Mg2AgGa3 (space group Pmm2) | r²SCAN | plasma frequency ωp 7.52 eV | root mean square (RMS) electron velocity on the Fermi surface 11.4 ×10⁵ m/s | figure of merit ρ0λ 10.7 ×10⁻¹⁶ Ω m² | minimum plasma frequency 5.69 eV | largest intraband plasma frequency 9.14 eV | ρλ along the most favorable axis 7.98 ×10⁻¹⁶ Ω m²
La2Ni2Y (space group P4/mbm, no. 127) | r²SCAN | plasma frequency ωp 2.78 eV | root mean square (RMS) electron velocity on the Fermi surface 2.72 ×10⁵ m/s | figure of merit ρ0λ 18.8 ×10⁻¹⁶ Ω m² | minimum plasma frequency 2.54 eV | largest intraband plasma frequency 3.21 eV | ρλ along the most favorable axis 14.9 ×10⁻¹⁶ Ω m²
Hf2CoPdCu2Al2 (space group P-4m2) | r²SCAN | plasma frequency ωp 2.59 eV | root mean square (RMS) electron velocity on the Fermi surface 3.30 ×10⁵ m/s | figure of merit ρ0λ 27.9 ×10⁻¹⁶ Ω m² | minimum plasma frequency 2.49 eV | largest intraband plasma frequency 2.79 eV | ρλ along the most favorable axis 24.4 ×10⁻¹⁶ Ω m²
Pt3In2Si (space group Cmcm) | r²SCAN | plasma frequency ωp 5.18 eV | root mean square (RMS) electron velocity on the Fermi surface 8.00 ×10⁵ m/s | figure of merit ρ0λ 15.9 ×10⁻¹⁶ Ω m² | minimum plasma frequency 4.35 eV | largest intraband plasma frequency 5.61 eV | ρλ along the most favorable axis 13.2 ×10⁻¹⁶ Ω m²
Al4AuIrY2 (space group Amm2, no. 38) | r²SCAN | plasma frequency ωp 3.73 eV | root mean square (RMS) electron velocity on the Fermi surface 5.45 ×10⁵ m/s | figure of merit ρ0λ 20.7 ×10⁻¹⁶ Ω m² | minimum plasma frequency 2.48 eV | largest intraband plasma frequency 4.91 eV | ρλ along the most favorable axis 12.4 ×10⁻¹⁶ Ω m²
Ag5Au2Ba4 (space group P2/m, no. 10) | r²SCAN | plasma frequency ωp 2.17 eV | root mean square (RMS) electron velocity on the Fermi surface 5.04 ×10⁵ m/s | figure of merit ρ0λ 60.8 ×10⁻¹⁶ Ω m² | minimum plasma frequency 1.56 eV | largest intraband plasma frequency 2.86 eV | ρλ along the most favorable axis 38.1 ×10⁻¹⁶ Ω m²
MoTi2Zn (space group Fm-3m, no. 225) | r²SCAN | plasma frequency ωp 4.29 eV | root mean square (RMS) electron velocity on the Fermi surface 3.19 ×10⁵ m/s | figure of merit ρ0λ 9.30 ×10⁻¹⁶ Ω m²
Ag2AlCa (space group Pnma, no. 62) | r²SCAN | plasma frequency ωp 3.32 eV | root mean square (RMS) electron velocity on the Fermi surface 5.26 ×10⁵ m/s | figure of merit ρ0λ 25.8 ×10⁻¹⁶ Ω m² | minimum plasma frequency 2.23 eV | largest intraband plasma frequency 4.21 eV | ρλ along the most favorable axis 17.4 ×10⁻¹⁶ Ω m²
Cs2HgCl (space group Cmcm) | r2SCAN+rVV10 | plasma frequency ωp 2.14 eV | root mean square (RMS) electron velocity on the Fermi surface 3.45 ×10⁵ m/s | figure of merit ρ0λ 46.5 ×10⁻¹⁶ Ω m² | minimum plasma frequency 0.49 eV | largest intraband plasma frequency 3.10 eV | ρλ along the most favorable axis 24.2 ×10⁻¹⁶ Ω m²
Nb2WMo (space group F-43m) | r²SCAN | plasma frequency ωp 8.13 eV | root mean square (RMS) electron velocity on the Fermi surface 8.65 ×10⁵ m/s | figure of merit ρ0λ 6.73 ×10⁻¹⁶ Ω m²
Cu3S2 (space group P-421m, no. 113) | r²SCAN | plasma frequency ωp 1.88 eV | root mean square (RMS) electron velocity on the Fermi surface 1.77 ×10⁵ m/s | figure of merit ρ0λ 27.8 ×10⁻¹⁶ Ω m² | minimum plasma frequency 1.84 eV | largest intraband plasma frequency 1.95 eV | ρλ along the most favorable axis 26.8 ×10⁻¹⁶ Ω m²
Y5Ni2Zn (space group I4/mcm) | r²SCAN | plasma frequency ωp 2.00 eV | root mean square (RMS) electron velocity on the Fermi surface 1.96 ×10⁵ m/s | figure of merit ρ0λ 27.1 ×10⁻¹⁶ Ω m² | minimum plasma frequency 1.89 eV | largest intraband plasma frequency 2.05 eV | ρλ along the most favorable axis 26.7 ×10⁻¹⁶ Ω m²
CuPt9Sn2 (space group P4/mmm, no. 123) | r²SCAN | plasma frequency ωp 3.67 eV | root mean square (RMS) electron velocity on the Fermi surface 3.17 ×10⁵ m/s | figure of merit ρ0λ 12.7 ×10⁻¹⁶ Ω m² | minimum plasma frequency 2.73 eV | largest intraband plasma frequency 4.05 eV | ρλ along the most favorable axis 10.6 ×10⁻¹⁶ Ω m²
Ca3PdPt8 (space group R-3m) | r²SCAN | plasma frequency ωp 3.50 eV | root mean square (RMS) electron velocity on the Fermi surface 3.76 ×10⁵ m/s | figure of merit ρ0λ 17.4 ×10⁻¹⁶ Ω m² | minimum plasma frequency 2.35 eV | largest intraband plasma frequency 3.96 eV | ρλ along the most favorable axis 14.2 ×10⁻¹⁶ Ω m²
Zr5CuZn4 (space group P4/mmm) | r²SCAN | plasma frequency ωp 2.56 eV | root mean square (RMS) electron velocity on the Fermi surface 2.61 ×10⁵ m/s | figure of merit ρ0λ 21.6 ×10⁻¹⁶ Ω m² | minimum plasma frequency 2.11 eV | largest intraband plasma frequency 2.76 eV | ρλ along the most favorable axis 18.2 ×10⁻¹⁶ Ω m²
C2La2Mo (space group Pnma, no. 62) | r²SCAN | plasma frequency ωp 2.46 eV | root mean square (RMS) electron velocity on the Fermi surface 3.04 ×10⁵ m/s | figure of merit ρ0λ 27.2 ×10⁻¹⁶ Ω m² | minimum plasma frequency 2.05 eV | largest intraband plasma frequency 2.68 eV | ρλ along the most favorable axis 22.5 ×10⁻¹⁶ Ω m²
La3PN5 (space group I4/mcm) | r²SCAN | plasma frequency ωp 2.01 eV | root mean square (RMS) electron velocity on the Fermi surface 2.61 ×10⁵ m/s | figure of merit ρ0λ 35.2 ×10⁻¹⁶ Ω m² | minimum plasma frequency 1.58 eV | largest intraband plasma frequency 2.19 eV | ρλ along the most favorable axis 32.4 ×10⁻¹⁶ Ω m²
L21 Au2InTh | r²SCAN | plasma frequency ωp 6.25 eV | root mean square (RMS) electron velocity on the Fermi surface 8.67 ×10⁵ m/s | figure of merit ρ0λ 11.6 ×10⁻¹⁶ Ω m²
Ta4Nb5In (space group P4/mmm) | r²SCAN | plasma frequency ωp 5.23 eV | root mean square (RMS) electron velocity on the Fermi surface 4.44 ×10⁵ m/s | figure of merit ρ0λ 8.41 ×10⁻¹⁶ Ω m² | minimum plasma frequency 2.30 eV | largest intraband plasma frequency 6.19 eV | ρλ along the most favorable axis 6.08 ×10⁻¹⁶ Ω m²
AlMg2Ni2 (space group Immm, no. 71) | r²SCAN | plasma frequency ωp 5.96 eV | root mean square (RMS) electron velocity on the Fermi surface 6.98 ×10⁵ m/s | figure of merit ρ0λ 10.3 ×10⁻¹⁶ Ω m² | minimum plasma frequency 4.56 eV | largest intraband plasma frequency 7.31 eV | ρλ along the most favorable axis 7.11 ×10⁻¹⁶ Ω m²
Ag2O9P3 (space group P63/mcm, no. 193) | r²SCAN | plasma frequency ωp 0.80 eV | root mean square (RMS) electron velocity on the Fermi surface 1.31 ×10⁵ m/s | figure of merit ρ0λ 110 ×10⁻¹⁶ Ω m² | minimum plasma frequency 0.56 eV | largest intraband plasma frequency 1.13 eV | ρλ along the most favorable axis 57.6 ×10⁻¹⁶ Ω m²
Zr4CS5 (space group C2/m) | r²SCAN | plasma frequency ωp 3.17 eV | root mean square (RMS) electron velocity on the Fermi surface 4.79 ×10⁵ m/s | figure of merit ρ0λ 25.3 ×10⁻¹⁶ Ω m² | minimum plasma frequency 2.10 eV | largest intraband plasma frequency 4.17 eV | ρλ along the most favorable axis 16.3 ×10⁻¹⁶ Ω m²
Ge3Pt5Sr (space group Cmcm, no. 63) | r²SCAN | plasma frequency ωp 3.13 eV | root mean square (RMS) electron velocity on the Fermi surface 4.42 ×10⁵ m/s | figure of merit ρ0λ 23.7 ×10⁻¹⁶ Ω m² | minimum plasma frequency 2.35 eV | largest intraband plasma frequency 3.60 eV | ρλ along the most favorable axis 18.7 ×10⁻¹⁶ Ω m²
AgAu5Bi (space group P4/mmm, no. 123) | r²SCAN | plasma frequency ωp 6.60 eV | root mean square (RMS) electron velocity on the Fermi surface 9.46 ×10⁵ m/s | figure of merit ρ0λ 11.7 ×10⁻¹⁶ Ω m² | minimum plasma frequency 6.17 eV | largest intraband plasma frequency 7.39 eV | ρλ along the most favorable axis 9.63 ×10⁻¹⁶ Ω m²
CaCu2P2 (space group P4/nmm, no. 129) | r²SCAN | plasma frequency ωp 4.58 eV | root mean square (RMS) electron velocity on the Fermi surface 6.33 ×10⁵ m/s | figure of merit ρ0λ 16.3 ×10⁻¹⁶ Ω m² | minimum plasma frequency 2.25 eV | largest intraband plasma frequency 5.38 eV | ρλ along the most favorable axis 12.1 ×10⁻¹⁶ Ω m²
Bi4Ca (space group C2/c, no. 15) | r2SCAN+rVV10 | plasma frequency ωp 3.42 eV | root mean square (RMS) electron velocity on the Fermi surface 5.82 ×10⁵ m/s | figure of merit ρ0λ 26.7 ×10⁻¹⁶ Ω m² | minimum plasma frequency 3.20 eV | largest intraband plasma frequency 3.59 eV | ρλ along the most favorable axis 24.2 ×10⁻¹⁶ Ω m²
Fe2V5 (space group C2/m, no. 12) | r²SCAN | plasma frequency ωp 3.43 eV | root mean square (RMS) electron velocity on the Fermi surface 2.86 ×10⁵ m/s | figure of merit ρ0λ 13.5 ×10⁻¹⁶ Ω m² | minimum plasma frequency 2.98 eV | largest intraband plasma frequency 3.67 eV | ρλ along the most favorable axis 12.0 ×10⁻¹⁶ Ω m²
Ge3La3Pd2 (space group Cmcm, no. 63) | r²SCAN | plasma frequency ωp 2.05 eV | root mean square (RMS) electron velocity on the Fermi surface 3.08 ×10⁵ m/s | figure of merit ρ0λ 38.7 ×10⁻¹⁶ Ω m² | minimum plasma frequency 1.19 eV | largest intraband plasma frequency 2.73 eV | ρλ along the most favorable axis 24.4 ×10⁻¹⁶ Ω m²
In2MgPd4Sc (space group R-3m, no. 166) | r²SCAN | plasma frequency ωp 5.29 eV | root mean square (RMS) electron velocity on the Fermi surface 7.61 ×10⁵ m/s | figure of merit ρ0λ 13.8 ×10⁻¹⁶ Ω m² | minimum plasma frequency 4.45 eV | largest intraband plasma frequency 5.66 eV | ρλ along the most favorable axis 12.2 ×10⁻¹⁶ Ω m²
InSe6Sn3 (space group P21/m, no. 11) | r2SCAN+rVV10 | plasma frequency ωp 1.93 eV | root mean square (RMS) electron velocity on the Fermi surface 5.93 ×10⁵ m/s | figure of merit ρ0λ 82.0 ×10⁻¹⁶ Ω m² | minimum plasma frequency 0.40 eV | largest intraband plasma frequency 3.21 eV | ρλ along the most favorable axis 30.3 ×10⁻¹⁶ Ω m²
NiSSb (space group P21/c, no. 14) | r²SCAN | plasma frequency ωp 2.51 eV | root mean square (RMS) electron velocity on the Fermi surface 3.32 ×10⁵ m/s | figure of merit ρ0λ 28.4 ×10⁻¹⁶ Ω m² | minimum plasma frequency 2.12 eV | largest intraband plasma frequency 2.81 eV | ρλ along the most favorable axis 23.9 ×10⁻¹⁶ Ω m²
NiPt6Sn (space group P4/mmm, no. 123) | r²SCAN | plasma frequency ωp 3.70 eV | root mean square (RMS) electron velocity on the Fermi surface 3.07 ×10⁵ m/s | figure of merit ρ0λ 12.1 ×10⁻¹⁶ Ω m² | minimum plasma frequency 3.32 eV | largest intraband plasma frequency 3.88 eV | ρλ along the most favorable axis 11.1 ×10⁻¹⁶ Ω m²